Simulation summary

* Ba1 O8 Os2 (C2/m): r2SCAN+rVV10 hole effective mass along the b axis 2.9 m_e, mh* (21° from c*) 25 m_e
* BeSb2F12 (P1): r2SCAN+rVV10 hole mass mh at 13 degrees from [1−10] 11 m_e, hole mass mh at 12 degrees from [110] 16 m_e
* Mg1 Nb1 O6 Ta1 (P2_12_12): r2SCAN hole effective mass along the a axis 3.6 m_e, hole effective mass along the c axis 4.9 m_e, hole effective mass along the b axis 8.9 m_e
* Nb1 O4 Tl3 (Imm2): r2SCAN hole effective mass along the b axis 0.73 m_e, hole effective mass along the a axis 1.4 m_e, hole effective mass along the c axis 1.5 m_e
* F8 H2 Ir1 Na2 (C2/m): r2SCAN effective hole mass along a direction tilted 3° from the c axis 8.8 m_e, hole effective mass along the b axis 34 m_e
* Br6 Cu1 K1 Se1 (C2): r2SCAN+rVV10 hole effective mass along the a axis 9.6 m_e, hole effective mass along the b axis 9.9 m_e, mh* (⊥ ab plane) 25 m_e
* KCuHfS3 (Cmcm): r2SCAN hole effective mass along the a axis 0.32 m_e, hole effective mass along the c axis 0.92 m_e, hole effective mass along the b axis 24 m_e
* CsPmGeBr6 (P312): r2SCAN+rVV10 effective hole mass parallel to the ab plane 6.3 m_e, hole effective mass along the c axis 23 m_e
* Ca1 Cl6 Sb1 (C2/m): r2SCAN+rVV10 effective mass of holes at 4° to the a-axis 6.0 m_e, hole effective mass along the b axis 6.4 m_e, mh* (4° from c*) 6.5 m_e
* Cl1 Cs1 O5 Se1 U1 (P2_1/c): r2SCAN hole effective mass along the a axis 2.6 m_e, hole effective mass along the b axis 13 m_e, mh* (⊥ ab plane) 18 m_e
* C14H16CuN6S2 (Cmc21): r2SCAN+rVV10 hole effective mass along the c axis 1.6 m_e, hole effective mass along the b axis 2.7 m_e, hole effective mass along the a axis 22 m_e
* Na3Ca2PaSe6 (C2/m): r2SCAN+rVV10 hole mass mh at 8 degrees from [101] 1.7 m_e, hole effective mass along the b axis 2.4 m_e, hole mass mh at 8 degrees from [10−1] 2.7 m_e
* Bi1 I1 Ra2 (R-3m): r2SCAN+rVV10 effective hole mass parallel to the ab plane 1.8 m_e, hole effective mass along the c axis 6.3 m_e
* B1 H3 Se1 (Pmc2_1): r2SCAN+rVV10 hole effective mass along the c axis 0.97 m_e, hole effective mass along the a axis 1.9 m_e, hole effective mass along the b axis 5.1 m_e
* Cs3 In1 P2 (P-1): r2SCAN+rVV10 effective mass of holes at 10° to the a-axis 0.96 m_e, mh* (13° from b*) 7.8 m_e
* Ag1 Cu1 Se3 Zr1 (P2_1/m): r2SCAN hole effective mass along the b axis 0.22 m_e, effective hole mass along a direction tilted 4° from the c axis 0.60 m_e, effective mass of holes at 4° to the bc-plane normal 4.7 m_e